Simulation summary

formula & symmetry & case & functional & remark & result \\
\hline
gas-phase dissociative electron attachment e⁻ + AlMe2F → AlMeF + CH3⁻ & - & - & ωB97M-V//ωB97X-D3(BJ) & not checked against measurements & thermochemical threshold energy at 0 K 3.60 eV \\
WSi2 & I4/mmm & C11b structure, in uniaxial strain normal to (110), lateral lattice held & r²SCAN & past the first instability in r2SCAN & stiffness of the softest long-wavelength acoustic wave (at 12% tensile strain) 91.0 GPa; stiffness of the softest long-wavelength acoustic wave (at 18% tensile strain) -50.5 GPa \\
a-InGaO (In:Ga = 1:2) & - & O atom (bonded to 1 In and 2 Ga; 3.11 Å from the defect) at an O vacancy holding one H (charge -1; as H on metal; the missing O was bonded to 1 In and 3 Ga; nearest metals In at 2.0 Å, Ga at 2.1 Å, Ga at 2.2 Å, Ga at 2.4 Å and Ga at 3.2 Å) & HSE06 on r²SCAN geometries & such values missed their lab check; a learned potential made the glass; metals trap two of the electrons, and in HSE06 such forms are almost never as stable as charge +1 & quadrupole coupling C_Q of ¹⁷O 4.81 MHz \\
amorphous SiO2 of low density & - & one CH4 molecule, at one cell's lowest site, centred 3.45 Å from the nearest atom of the undisturbed glass, closest contact H to O 2.72 Å & r²SCAN on r²SCAN+rVV10 geometries & not checked against measurements; the glass is a bond-switching model & solution energy (from the free gas, negative if bound) -0.09 eV \\
gaseous CH3F & - & name: fluoromethane & binary-encounter-Bethe (BEB) theory on Hartree-Fock orbitals with an ωB97M-V threshold & not checked against measurements & electron energy at the peak of the ionization cross section 96 eV \\
an N vacancy near the interface of SiO2 on GaN(1-100) & - & 0.6 Å into the GaN from interface 2, at a site bonded to 3 Ga + 1 Si & HSE & one site in one model; a metastable level; the defect moves or rebonds away from this site; this method missed its lab check; includes rebonding & vertical level above valence band of GaN (charge -1 to 0) 1.92 eV; relaxation energy after the vertical transition (charge -1 to 0) 1.10 eV; mass-weighted displacement ΔQ between the charge states (0/-1) 16.0 amu^½ Å \\
a-InGaZnO (In:Ga:Zn = 2:1:2) & - & O atom (bonded to 2 In and 2 Zn; 3.10 Å from the defect) at an O vacancy holding one H (charge -1; as H on metal; the missing O was bonded to 1 In, 1 Ga and 1 Zn; nearest metals Ga at 1.9 Å, Zn at 1.9 Å, In at 2.2 Å, In at 3.5 Å and Ga at 3.5 Å) & HSE06 on r²SCAN geometries & such values missed their lab check; a learned potential made the glass; it may ionize in a larger cell; metals trap two of the electrons, and in HSE06 such forms are almost never as stable as charge +1 & quadrupole coupling C_Q of ¹⁷O 3.57 MHz \\
the gas-phase dissociative ionization e⁻ + GaMe(OSiH3) → Ga(OSiH3)⁺ + CH3 + 2 e⁻ & - & - & ωB97M-V//ωB97X-D3(BJ) & not checked against measurements & thermochemical threshold energy at 0 K 10.45 eV \\
amorphous Ga$_{2}$O$_{3}$ (a-Ga$_{2}$O$_{3}$) & - & O atom (bonded to 3 Ga; 4.00 Å from the defect) at interstitial H (charge -1; as H on metal; nearest metals Ga at 1.6 Å, Ga at 2.4 Å, Ga at 2.6 Å, Ga at 2.9 Å and Ga at 2.9 Å) & r²SCAN & such values missed their lab check; a learned potential made the glass; the structure isn't a minimum in HSE06; usually not the lowest form at this charge & quadrupole coupling C_Q of ¹⁷O 6.15 MHz; field-gradient asymmetry η 0.23 \\
CaCu$_{2}$Si$_{2}$ & #139 & - & RPBE & not checked against measurements & electron-phonon coupling constant λ 0.270; transport electron-phonon coupling constant λ_tr (along a) 0.271; transport electron-phonon coupling constant λ_tr (along c) 0.274; logarithmic average phonon energy ω_log 21.3 meV \\
Cu & #225 & isolated 0.88 nm thick (110) slab, 7 ML, T = 300 K, I ∥ [001] & r²SCAN & not checked against measurements & ballistic conductance per width 10.9 G₀/nm; ballistic conductance per cross-sectional area 0.955 ×10¹⁵ S/m²; ratio to the bulk's ballistic conductance per area 0.863; ratio to the bulk's conductivity (at the same constant relaxation time) 0.760 \\
Σ61 (650)[001] symmetric tilt grain boundary in fcc Al & - & - & GGA-PBEsol & not checked against measurements & work of separation 2.01 J/m² \\
a-GaZnO (Ga:Zn = 1:5) & - & O atom (neighbours Zn at 1.92 Å (which has 4 O), Zn at 1.95 Å (4 O), Zn at 1.96 Å (4 O), Zn at 2.10 Å (3 O); 2.55 Å from the defect) at interstitial H (charge -1; as H on metal; nearest metals Zn at 1.7 Å, Zn at 2.0 Å, Zn at 2.2 Å, Zn at 3.0 Å and Ga at 3.2 Å) & HSE06 ΔSCF on r²SCAN geometries & not checked against measurements; a learned potential made the glass; usually not the lowest form at this charge; without the cell's charged background, about 0.2 eV higher per unit of positive charge & core-level O 1s binding-energy shift (relative to its element's mean in the defect-free film) -0.56 eV \\
freestanding (112)-oriented tetragonal HfO$_{2}$ (P42/nmc) thin film with a thickness of 8 cation layers & - & hkl in the 3.6 × 3.6 × 5.2 Å cell setting, 1 NH$_{3}$/36 Å² adsorbed on each face & LDA on r²SCAN+rVV10 geometries & not checked against measurements; it may have no barrier to the lower form; sensitive to the arrangement of H; only metastable & magnitude of the difference between its faces' vacuum levels 0.02 eV \\
the gas-phase dissociation AlMe3(OH2) → AlMe2(OH2) + CH3 & - & - & PBE0-D3(BJ)//ωB97X-D3(BJ) & not checked against measurements & bond dissociation energy at 0 K 3.51 eV \\
vapor-phase oxidative addition (OA) step RhCl(CO)$_{2}$ + NH$_{3}$ → RhH(NH$_{2}$)Cl(CO)$_{2}$ & - & - & PBE0-D3(BJ)//ωB97X-D3(BJ) & the same calculation in ωB97M-V missed its lab check on transition metals' reaction enthalpies & reaction enthalpy at 298 K 32.3 kJ/mol \\